Relaxed structures from a DFT study of Al on Si's site next to C on Si's site in SiC (F-43m)

They can include metastable forms and reference structures, such as a clean host or a free molecule. Learned potentials proposed many of the starting structures, and made any amorphous part.

A periodic cell (AlC129Si126, charge +1), relaxed in DD-r2SCAN (15.3% exact exchange):
256
Lattice="-8.6887 8.6887 8.6887 8.6887 -8.6887 8.6887 8.6887 8.6887 -8.6887" pbc="T T T"
C 11.948 5.427 -5.428
Si 6.524 6.526 -4.36
Si 13.035 4.338 -4.338
Si 10.863 6.507 -4.34
Si 6.505 10.863 -4.341
C 11.947 3.257 -3.253
C 5.436 5.438 -3.27
C 9.773 5.432 -3.261
C 7.605 7.605 -3.263
C 5.433 9.772 -3.26
C 3.263 11.942 -3.252
Si 8.687 2.178 -2.178
Si 13.031 2.169 -2.167
Si 10.86 4.342 -2.171
Si 6.521 4.353 -2.181
Si 4.348 6.521 -2.181
Si 8.689 6.518 -2.173
Si 6.517 8.689 -2.173
Si 4.341 10.86 -2.173
C 3.267 1.098 -1.082
C 7.6 1.089 -1.089
C 11.942 1.085 -1.086
C 14.151 3.221 -1.077
C 1.085 3.252 -1.082
C 5.434 3.263 -1.091
C 9.772 3.259 -1.087
C 3.258 5.431 -1.091
C 7.603 5.433 -1.088
C 11.955 5.418 -1.085
C 5.43 7.603 -1.089
C 9.775 7.6 -1.086
C 3.257 9.773 -1.087
C 1.084 11.946 -1.083
C 5.414 11.959 -1.085
C 3.211 14.16 -1.073
Si 4.353 0.004 0.004
Si 8.686 -0.001 0
Si 15.228 2.116 0.022
Si 2.216 2.213 -0.037
Si 6.521 2.177 -0.001
Si 10.856 2.172 0
Si 0.001 4.347 0.003
Si 8.689 4.346 0
Si 13.045 4.328 0.004
Si 4.36 4.361 -0.014
Si 2.172 6.52 -0.003
Si 6.519 6.521 -0.003
Si 10.864 6.511 0.002
Si -0.001 8.688 0.002
Si 4.342 8.69 -0.003
Si 2.169 10.86 -0.001
Si 4.322 13.049 0.004
Si 2.117 15.235 0.048
C 3.267 -1.082 1.098
C 7.6 -1.089 1.089
C 11.942 -1.086 1.086
C 5.433 1.089 1.089
C 9.771 1.084 1.085
C 14.106 1.084 1.084
C -1.085 3.251 1.085
C 3.276 3.276 1.105
C 7.602 3.26 1.086
C 11.946 3.256 1.085
C 1.085 5.429 1.087
C 5.432 5.433 1.088
C 9.774 5.43 1.085
C -1.091 7.601 1.09
C 3.254 7.602 1.083
C 7.601 7.605 1.085
C 1.086 9.773 1.089
C 5.426 9.778 1.082
C -1.088 11.931 1.1
C 3.254 11.947 1.088
C 1.08 14.106 1.092
C 1.278 1.266 1.266
Si 15.228 0.021 2.117
Si 0.018 15.233 2.119
Si 8.687 -2.178 2.178
Si 13.031 -2.167 2.17
Si 2.216 -0.037 2.213
Si 6.521 -0.002 2.177
Si 10.856 0 2.172
Si -0.038 2.207 2.208
Si 4.364 2.178 2.178
Si 8.689 2.172 2.172
Si 13.024 2.174 2.174
Si 6.523 4.349 2.174
Si 10.86 4.346 2.174
Si 2.176 4.362 2.177
Si -0.005 6.52 2.175
Si 4.342 6.523 2.168
Si 8.689 6.518 2.172
Si -2.181 8.687 2.18
Si 2.171 8.688 2.173
Si 6.513 8.694 2.167
Si -0.003 10.853 2.178
Si 4.344 10.861 2.173
Si 2.172 13.025 2.177
C 14.151 -1.078 3.221
C 5.42 7.606 3.248
C -1.081 14.154 3.221
C 11.947 -3.253 3.257
C 1.085 -1.083 3.252
C 5.434 -1.091 3.264
C 9.772 -1.088 3.26
C -1.085 1.084 3.251
C 3.276 1.105 3.277
C 7.602 1.085 3.26
C 11.946 1.085 3.257
C 1.103 3.271 3.271
C 5.437 3.263 3.263
C 9.775 3.253 3.253
C 14.115 3.258 3.258
C -1.094 5.43 3.26
C 3.261 5.435 3.262
C 7.604 5.433 3.26
C 1.083 7.602 3.259
C -1.089 9.769 3.263
C 3.258 9.776 3.262
C 1.085 11.945 3.26
C 5.431 11.944 3.264
C -3.257 11.952 3.256
Si 13.035 -4.339 4.338
Si 10.86 -2.172 4.342
Si 0.001 0.002 4.347
Si 8.689 -0.001 4.347
Si 13.045 0.003 4.328
Si 6.523 2.174 4.35
Si 10.86 2.173 4.347
Si 4.348 4.348 4.348
Si 8.699 4.347 4.348
Si 13.024 4.347 4.348
Si 2.169 6.521 4.345
Si 6.512 6.527 4.335
Si 10.853 6.51 4.347
Si -0.004 8.687 4.347
Si 4.344 8.687 4.345
Si 8.671 8.692 4.327
Si -2.173 10.863 4.34
Si 2.171 10.86 4.348
Si 6.518 10.854 4.348
Si 0.002 13.046 4.327
Si 6.521 -2.182 4.353
Si 4.36 -0.014 4.361
Si 2.176 2.176 4.363
Si -0.017 4.357 4.357
Si -2.186 6.52 4.352
C 11.948 -5.428 5.427
C 5.436 -3.27 5.439
C 9.773 -3.261 5.432
C 3.258 -1.091 5.432
C 7.603 -1.089 5.433
C 11.955 -1.085 5.419
C 1.085 1.087 5.43
C 5.432 1.087 5.434
C 9.774 1.085 5.431
C -1.094 3.26 5.431
C 3.261 3.262 5.436
C 7.604 3.259 5.434
C -3.276 5.439 5.44
C 1.085 5.431 5.431
C 5.433 5.432 5.433
C 9.823 5.399 5.4
C -1.091 7.601 5.432
C 3.254 7.603 5.43
C 7.556 7.658 5.378
C -3.261 9.776 5.43
C 1.082 9.775 5.43
C 5.43 9.783 5.446
C -1.087 11.958 5.418
Si 6.524 -4.36 6.527
Si 10.863 -4.341 6.508
Si 4.349 -2.181 6.522
Si 8.689 -2.173 6.518
Si 2.172 -0.004 6.521
Si 6.519 -0.004 6.522
Si 10.864 0.001 6.511
Si -0.005 2.175 6.52
Si 4.342 2.167 6.523
Si 8.689 2.172 6.519
Si 2.169 4.344 6.521
Si 6.512 4.334 6.527
Si 10.853 4.347 6.511
Si -2.186 4.351 6.52
Si -4.367 6.529 6.53
Si -0.007 6.518 6.519
Si 4.333 6.51 6.51
Al 8.635 6.492 6.493
Si -2.174 8.69 6.517
Si 2.167 8.689 6.516
Si 6.5 8.653 6.496
Si -4.334 10.87 6.505
C 7.605 -3.263 7.606
C 5.43 -1.089 7.604
C 9.775 -1.087 7.6
C -1.091 1.09 7.602
C 3.254 1.082 7.603
C 7.601 1.085 7.605
C 5.42 3.247 7.606
C 1.083 3.259 7.602
C -1.091 5.432 7.602
C 3.254 5.43 7.604
C -3.263 7.606 7.607
C 1.083 7.601 7.602
C 5.416 7.596 7.597
C 7.556 5.378 7.658
C 7.709 9.604 7.715
C -7.725 7.846 7.847
C 8.458 8.45 8.451
Si 6.517 -2.173 8.69
Si -0.001 0.002 8.689
Si 4.342 -0.003 8.691
Si -2.181 2.18 8.688
Si 2.172 2.173 8.689
Si 6.513 2.167 8.694
Si -0.004 4.346 8.688
Si 4.344 4.345 8.687
Si 8.671 4.327 8.693
Si -2.174 6.517 8.691
Si 2.167 6.516 8.69
Si 6.5 6.495 8.654
Si 4.331 8.684 8.684
C 7.709 7.715 9.605
C 5.433 -3.261 9.772
C 3.257 -1.088 9.774
C 1.086 1.088 9.773
C 5.426 1.082 9.778
C -1.089 3.263 9.77
C 3.258 3.261 9.777
C -3.261 5.43 9.776
C 1.082 5.43 9.775
C 5.43 5.445 9.783
Si 6.505 -4.342 10.863
Si 4.341 -2.173 10.86
Si 2.169 -0.002 10.86
Si -0.003 2.178 10.853
Si 4.344 2.172 10.861
Si -2.173 4.339 10.863
Si 2.171 4.347 10.861
Si 6.518 4.347 10.854
Si -4.334 6.505 10.87
C 3.263 -3.253 11.942
C 1.084 -1.084 11.946
C -1.088 1.1 11.932
C 3.254 1.087 11.948
C 1.085 3.259 11.946
C 5.414 -1.086 11.959
C -1.087 5.417 11.958
Si 4.322 0.004 13.049
Si 2.172 2.176 13.025
Si 0.002 4.327 13.047
C 1.08 1.091 14.106
C 3.211 -1.074 14.161
C -1.081 3.221 14.154
Si 2.117 0.047 15.235
Si 0.018 2.118 15.233

A periodic cell (AlC129Si126, net moment 1 μB), relaxed in DD-r2SCAN (15.3% exact exchange):
256
Lattice="-8.6887 8.6887 8.6887 8.6887 -8.6887 8.6887 8.6887 8.6887 -8.6887" pbc="T T T"
Si 8.677 6.52 -6.511
Si 6.514 8.676 -6.515
C 7.604 5.421 -5.42
C 5.421 7.6 -5.421
C 7.601 9.773 -5.431
Si 4.343 4.342 -4.343
Si 8.686 4.343 -4.34
Si 6.514 6.513 -4.342
Si 4.34 8.688 -4.341
C 7.602 3.254 -3.255
C 11.944 3.26 -3.26
C 5.426 5.427 -3.256
C 9.774 5.43 -3.256
C 3.253 7.603 -3.254
C 7.6 7.602 -3.257
C 5.428 9.776 -3.257
C 3.256 11.95 -3.257
Si 8.688 2.171 -2.171
Si 2.17 4.339 -2.17
Si 6.503 4.33 -2.174
Si 10.86 4.345 -2.172
Si 4.341 6.515 -2.171
Si 8.683 6.513 -2.172
Si 2.168 8.689 -2.169
Si 6.514 8.689 -2.172
Si 4.343 10.862 -2.171
Si 2.171 13.035 -2.171
C 11.945 1.088 -1.085
C 5.404 3.231 -1.092
C 1.085 3.253 -1.086
C 9.774 3.258 -1.085
C 14.112 3.262 -1.087
C 3.255 5.428 -1.087
C 7.593 5.422 -1.086
C 1.082 7.603 -1.083
C 5.429 7.603 -1.085
C 9.772 7.602 -1.086
C 3.258 9.777 -1.083
C 1.086 11.952 -1.087
Al -0.032 0.035 0.031
Si 8.688 0 0.001
Si 13.032 0 0
Si 2.161 2.135 -0.028
Si 6.506 2.166 -0.007
Si 10.86 2.176 0.003
Si 15.203 2.169 -0.011
Si 0 4.337 -0.001
Si 4.34 4.337 -0.006
Si 8.685 4.342 -0.001
Si 2.17 6.514 0
Si 6.513 6.515 -0.001
Si -0.004 8.689 0.004
Si 4.346 8.689 0.004
Si 8.687 8.688 0
Si 2.171 10.863 0
Si 0.007 13.051 -0.007
C 3.269 -1.081 1.097
C 7.602 -1.087 1.086
C 11.945 -1.087 1.088
C 1.147 1.117 1.128
C 5.405 1.081 1.061
C 9.774 1.087 1.087
C 14.119 1.084 1.086
C 3.263 3.24 1.059
C -1.086 3.251 1.085
C 7.596 3.254 1.082
C 11.946 3.266 1.094
C 1.084 5.427 1.085
C 5.428 5.427 1.08
C 9.772 5.431 1.086
C -1.094 7.602 1.093
C 3.256 7.602 1.085
C 7.602 7.602 1.086
C 1.084 9.777 1.084
C 5.436 9.775 1.094
C -1.081 11.96 1.08
C 3.258 11.951 1.086
C 1.09 14.157 1.059
C -1.124 16.235 1.123
Si 4.351 -2.172 2.179
Si 8.689 -2.174 2.175
Si 13.03 -2.175 2.174
Si 2.18 0.011 2.186
Si 6.505 -0.002 2.161
Si 10.86 0 2.174
Si 0.01 2.169 2.173
Si 4.338 2.167 2.165
Si 8.684 2.172 2.169
Si 13.034 2.173 2.173
Si -2.173 4.342 2.172
Si 2.171 4.33 2.159
Si 6.512 4.342 2.167
Si 10.858 4.356 2.181
Si -0.003 6.514 2.173
Si 4.342 6.513 2.167
Si 8.687 6.516 2.171
Si -2.181 8.693 2.18
Si 2.169 8.689 2.169
Si 6.527 8.687 2.183
Si 0 10.868 2.168
Si 4.345 10.862 2.175
Si -2.173 13.037 2.173
Si 2.174 13.05 2.162
C 3.257 5.423 3.25
C 1.085 11.958 3.249
C 3.26 -3.256 3.259
C 7.608 -3.262 3.26
C 11.944 -3.262 3.262
C 1.087 -1.086 3.261
C 5.434 -1.087 3.262
C 9.773 -1.086 3.259
C 3.271 1.085 3.273
C 7.594 1.087 3.252
C 11.945 1.088 3.26
C -3.263 3.263 3.262
C 1.086 3.262 3.265
C 5.428 3.256 3.253
C 9.772 3.261 3.259
C -1.092 5.432 3.261
C 7.599 5.43 3.255
C -3.28 7.608 3.279
C 1.084 7.602 3.256
C 5.426 7.602 3.254
C 9.774 7.602 3.255
C -1.086 9.778 3.256
C 3.252 9.776 3.252
C -3.259 11.947 3.258
Si 4.346 -4.346 4.345
Si 2.171 -2.171 4.346
Si 6.521 -2.175 4.346
Si 10.859 -2.173 4.347
Si -0.001 0 4.345
Si 8.684 0 4.342
Si -2.174 2.173 4.343
Si 2.175 2.173 4.347
Si 6.513 2.173 4.343
Si 10.859 2.173 4.345
Si -0.002 4.347 4.346
Si 4.343 4.342 4.341
Si 8.681 4.344 4.339
Si -4.349 4.353 4.349
Si -2.179 6.522 4.347
Si 2.17 6.512 4.34
Si 6.509 6.517 4.337
Si 0 8.69 4.342
Si 4.336 8.69 4.337
Si -2.172 10.862 4.344
Si 2.17 10.866 4.338
Si 4.351 0.001 4.352
Si -4.369 8.709 4.368
C 5.438 -3.266 5.431
C 9.775 -3.26 5.433
C 3.262 -1.088 5.433
C 7.603 -1.086 5.432
C 1.084 1.088 5.432
C 5.436 1.088 5.436
C 9.771 1.088 5.43
C -1.095 3.266 5.431
C 3.26 3.26 5.433
C 7.602 3.262 5.43
C 1.085 5.431 5.431
C 5.429 5.433 5.428
C 9.777 5.431 5.424
C -3.281 5.455 5.434
C -1.086 7.604 5.43
C 3.255 7.601 5.426
C 7.591 7.608 5.419
C -3.255 9.776 5.428
C 1.086 9.777 5.427
C 5.414 9.774 5.417
C -5.43 11.946 5.429
C -5.527 7.712 5.527
Si 6.529 -4.358 6.517
Si 4.348 -2.176 6.518
Si 8.688 -2.175 6.518
Si 2.172 0 6.516
Si 6.519 0 6.519
Si -0.004 2.176 6.516
Si 4.35 2.177 6.518
Si 8.688 2.174 6.517
Si 2.171 4.345 6.517
Si -2.182 4.356 6.519
Si 6.526 4.361 6.514
Si 0 6.517 6.517
Si 4.342 6.518 6.517
Si -4.37 6.553 6.527
Si 8.697 6.555 6.476
C -6.503 8.696 6.502
Si -2.171 8.689 6.515
Si 2.171 8.689 6.516
Si 6.502 8.699 6.508
Si -4.379 10.825 6.5
Si 4.341 10.862 6.513
C -7.361 7.666 7.36
C -5.543 9.654 7.478
C 7.56 9.805 7.541
C 3.257 -3.257 7.603
C 7.603 -3.262 7.604
C 5.432 -1.087 7.604
C -1.088 1.087 7.603
C 3.261 1.089 7.602
C 7.603 1.089 7.604
C -3.259 3.261 7.604
C 1.084 3.258 7.603
C 5.439 3.27 7.603
C -5.424 5.431 7.599
C -1.087 5.431 7.604
C 3.256 5.43 7.603
C 7.629 5.468 7.598
C -3.255 7.602 7.603
C 1.086 7.602 7.605
C 5.426 7.603 7.601
C -1.087 9.772 7.602
Si 4.342 -4.341 8.69
Si 2.171 -2.171 8.688
Si 6.515 -2.175 8.691
Si 4.346 0.001 8.688
Si -2.17 2.172 8.693
Si 2.17 2.171 8.688
Si 6.52 2.179 8.688
Si -4.34 4.344 8.695
Si 0 4.342 8.692
Si 4.339 4.343 8.69
Si -2.171 6.516 8.69
Si 2.172 6.513 8.693
Si 6.51 6.52 8.7
Si -6.477 6.555 8.68
Si -4.376 8.676 8.652
C 5.427 -3.256 9.78
C 3.258 -1.085 9.774
C 1.086 1.084 9.775
C 5.432 1.09 9.774
C -1.082 3.254 9.781
C 3.254 3.254 9.775
C -3.255 5.43 9.778
C 1.086 5.422 9.783
C 5.42 5.421 9.773
Si 4.341 -2.166 10.867
Si 2.173 0.001 10.859
Si 0.006 2.166 10.87
Si 4.344 2.174 10.86
Si -2.168 4.342 10.865
Si 2.173 4.33 10.873
C 3.26 1.087 11.943
C -3.254 3.256 11.949
C 3.254 -3.234 11.969
C -1.061 1.081 11.972
C 1.091 3.231 11.972
Si -2.166 2.167 13.038
Si 0.005 4.337 13.036
Si 2.161 -2.135 13.058
Si 0.036 -0.012 13.064
Si 2.188 2.136 13.067
C -1.059 3.24 14.114
C 1.21 0.965 14.231
Si 0.028 2.135 15.216

A periodic cell (AlC129Si126, charge -1), relaxed in DD-r2SCAN (15.3% exact exchange):
256
Lattice="-8.6887 8.6887 8.6887 8.6887 -8.6887 8.6887 8.6887 8.6887 -8.6887" pbc="T T T"
C 7.726 7.725 -7.718
Si 6.557 8.701 -6.557
C 7.607 5.457 -5.455
C 5.456 7.609 -5.456
Si 8.689 4.357 -4.358
Si 6.522 6.523 -4.355
Si 4.358 8.69 -4.357
Si 4.344 4.347 -4.346
Si 13.033 4.342 -4.341
C 3.258 3.261 -3.259
C 7.602 3.266 -3.266
C 11.949 3.258 -3.252
C 5.434 5.436 -3.264
C 9.774 5.432 -3.258
C 3.265 7.604 -3.266
C 7.604 7.603 -3.258
C 5.434 9.773 -3.258
C 3.265 11.94 -3.254
Si 4.343 2.175 -2.169
Si 8.687 2.176 -2.175
Si 13.04 2.168 -2.167
Si 2.171 4.342 -2.171
Si 6.516 4.349 -2.174
Si 10.861 4.343 -2.172
Si 4.346 6.517 -2.174
Si 8.688 6.516 -2.171
Si 6.517 8.688 -2.172
Si 4.343 10.861 -2.174
C 3.267 1.1 -1.085
C 7.601 1.087 -1.088
C 11.948 1.084 -1.085
C 1.087 3.26 -1.085
C 5.432 3.262 -1.087
C 9.774 3.258 -1.086
C 3.256 5.43 -1.087
C 7.602 5.431 -1.085
C 5.429 7.602 -1.085
C 9.774 7.6 -1.085
C 3.257 9.775 -1.086
C 1.084 11.947 -1.084
C 3.223 14.15 -1.08
C 0.021 0.012 0.013
Si 4.339 0.003 0.003
Si 2.137 2.138 -0.01
Si 6.515 2.174 0.001
Si 10.862 2.17 0
Si -0.001 4.342 0.001
Si 4.332 4.334 -0.001
Si 8.688 4.344 0.003
Si 2.169 6.517 -0.001
Si 6.512 6.513 0.003
Si 10.863 6.512 0.003
Si -0.002 8.691 0.001
Si 4.341 8.69 0
Si 2.167 10.865 -0.002
Si 4.322 13.052 0
C 0.968 0.985 0.985
C 3.267 -1.085 1.1
C 7.601 -1.088 1.088
C 11.948 -1.085 1.085
C 5.43 1.087 1.088
C 9.773 1.083 1.083
C 14.12 1.086 1.087
C 3.233 3.236 1.084
C -1.088 3.26 1.089
C 7.601 3.258 1.086
C 11.949 3.256 1.085
C 1.083 5.431 1.086
C 5.421 5.423 1.086
C 9.774 5.429 1.087
C -1.09 7.603 1.09
C 3.253 7.602 1.083
C 7.599 7.602 1.086
C 1.086 9.774 1.09
C 5.427 9.778 1.084
C -1.086 11.934 1.099
C 3.255 11.949 1.088
C 1.084 14.119 1.088
Si 2.137 -0.011 2.139
Si -0.014 2.142 2.142
Si 0.014 15.243 2.131
Si 4.343 -2.17 2.176
Si 8.687 -2.176 2.176
Si 13.04 -2.167 2.169
Si 6.515 0 2.174
Si 10.862 -0.001 2.17
Si 4.335 2.169 2.169
Si 8.689 2.171 2.172
Si 13.036 2.17 2.171
Si -2.173 4.343 2.172
Si 2.166 4.337 2.169
Si 6.515 4.345 2.177
Si 10.862 4.344 2.175
Si -0.002 6.517 2.174
Si 4.338 6.516 2.17
Si 8.687 6.516 2.179
Si -2.18 8.688 2.18
Si 2.174 8.69 2.176
Si 6.513 8.691 2.173
Si -0.003 10.858 2.177
Si 4.343 10.864 2.174
Si 2.167 13.038 2.169
C 3.233 1.083 3.237
C 1.079 3.238 3.238
C 5.418 7.601 3.247
C 3.258 -3.26 3.261
C 7.602 -3.266 3.267
C 11.949 -3.253 3.258
C 1.087 -1.086 3.261
C 5.432 -1.088 3.263
C 9.774 -1.086 3.259
C -1.088 1.088 3.261
C 7.601 1.086 3.258
C 11.949 1.085 3.256
C -3.258 3.258 3.259
C 5.424 3.255 3.255
C 9.774 3.251 3.252
C -1.09 5.431 3.26
C 3.253 5.425 3.255
C 7.6 5.43 3.259
C -3.27 7.603 3.269
C 1.086 7.602 3.26
C -1.088 9.771 3.264
C 3.263 9.776 3.266
C 1.086 11.947 3.26
C -3.257 11.952 3.257
Si 2.171 -2.172 4.343
Si 6.516 -2.174 4.349
Si 10.861 -2.172 4.344
Si 0 0 4.342
Si 4.332 -0.001 4.334
Si 8.688 0.002 4.345
Si -2.173 2.172 4.343
Si 2.166 2.169 4.337
Si 6.516 2.176 4.345
Si 10.862 2.175 4.344
Si -0.004 4.335 4.335
Si 4.346 4.345 4.346
Si 13.028 4.345 4.346
Si -2.18 6.516 4.349
Si 2.174 6.515 4.344
Si 6.518 6.532 4.347
Si -0.002 8.687 4.348
Si 8.672 8.688 4.347
Si -2.176 10.862 4.344
Si 2.173 10.863 4.347
Si 8.689 -4.358 4.358
Si 8.7 4.353 4.354
Si 10.85 6.505 4.354
Si 4.358 8.688 4.356
Si 6.52 10.854 4.353
C 5.434 -3.264 5.436
C 9.774 -3.259 5.432
C 3.257 -1.088 5.431
C 7.602 -1.086 5.432
C 1.083 1.086 5.431
C 5.421 1.085 5.423
C 9.774 1.086 5.43
C -1.09 3.259 5.431
C 3.253 3.255 5.426
C 7.6 3.258 5.43
C -3.268 5.435 5.436
C 1.085 5.424 5.424
C 5.43 5.429 5.429
C 9.815 5.398 5.398
C -1.089 7.601 5.432
C 3.26 7.601 5.432
C 7.554 7.65 5.377
C -3.262 9.776 5.432
C 1.086 9.775 5.432
C 7.607 -5.456 5.457
C 5.446 9.78 5.458
Si 6.522 -4.356 6.523
Si 4.346 -2.175 6.517
Si 8.688 -2.172 6.517
Si 2.169 -0.002 6.518
Si 6.512 0.002 6.514
Si 10.863 0.002 6.513
Si -0.002 2.174 6.517
Si 4.338 2.169 6.517
Si 8.687 2.178 6.517
Si -2.18 4.349 6.517
Si 2.174 4.343 6.515
Si 6.518 4.346 6.532
Si 10.85 4.354 6.506
Si -4.366 6.524 6.525
Si -0.002 6.513 6.514
Si 4.353 6.516 6.517
Si -2.177 8.689 6.518
Si 2.174 8.687 6.517
Si 6.56 8.67 6.539
Al 8.684 6.552 6.553
Si -6.566 8.703 6.577
C 5.456 -5.456 7.609
C 3.265 -3.266 7.604
C 7.604 -3.258 7.604
C 5.429 -1.086 7.603
C 9.774 -1.085 7.601
C -1.09 1.089 7.604
C 3.253 1.083 7.603
C 7.599 1.086 7.602
C 5.418 3.246 7.602
C -3.27 3.268 7.604
C 1.086 3.26 7.603
C -1.089 5.432 7.602
C 3.26 5.431 7.602
C -3.262 7.605 7.605
C 1.085 7.599 7.6
C 5.434 7.602 7.602
C 7.726 -7.718 7.725
C 7.554 5.377 7.651
C -7.689 7.778 7.779
Si 6.557 -6.557 8.701
Si 4.358 -4.358 8.691
Si 6.517 -2.172 8.689
Si -0.002 0 8.692
Si 4.341 -0.001 8.69
Si -2.18 2.179 8.689
Si 2.174 2.175 8.69
Si 6.513 2.173 8.692
Si -0.002 4.347 8.687
Si 8.672 4.346 8.688
Si 4.358 4.355 8.689
Si -2.177 6.517 8.689
Si 2.174 6.516 8.688
Si 6.56 6.538 8.671
Si -6.566 6.577 8.704
Si -0.001 8.686 8.687
Si 4.352 8.685 8.686
C 5.434 -3.258 9.773
C 3.257 -1.087 9.775
C 1.086 1.089 9.774
C 5.427 1.084 9.778
C -1.088 3.264 9.771
C 3.263 3.265 9.777
C -3.262 5.432 9.777
C 1.086 5.431 9.775
C 5.446 5.457 9.781
Si 4.343 -2.174 10.861
Si 2.167 -0.003 10.866
Si -0.003 2.177 10.858
Si 4.343 2.173 10.864
Si -2.176 4.343 10.862
Si 2.173 4.347 10.863
Si 6.52 4.352 10.855
C 3.265 -3.255 11.941
C 1.084 -1.085 11.947
C -1.086 1.098 11.935
C 3.255 1.087 11.95
C 1.086 3.259 11.948
C -3.257 3.257 11.952
Si 2.167 2.168 13.039
Si 4.322 -0.001 13.052
C 1.084 1.088 14.119
C 3.223 -1.08 14.15
Si 0.014 2.131 15.243
